molybdomenite (lead(II) selenite), +0.8% biaxial strain parallel to (001) by HSE06@PBE -> computed band gap 3.87 eV [experimental value: unstrained PbSeO3 (P21/m): band gap = 3.17 eV]
monoclinic ordered Sc<sub>0.5</sub>In<sub>0.5</sub>N [C2/m] by DFT (PBE) -> energy of formation -0.77 eV per atom
monoclinic HfTiTa<sub>2</sub>Si<sub>8</sub> [Pm], -3.6% biaxial strain parallel to (001) by r2SCAN meta-GGA -> lattice constant a 6.879 Å, lattice constant b 3.456 Å, lattice constant c 7.491 Å, density 7.787 g/cm³, mean distance to the nearest neighbour 2.452 Å, shortest distance from Ti to its first shell of neighbours 2.506 Å
BaPbHf2S6 [P4/mmm] by MACE-MPA-0 (machine-learned potential) -> volume 24.5 Å³ per atom